Ba2S2Se2Sn [P2_1/m] was studied in r²SCAN, where its average volume per atom equals 32.0 Å³/atom.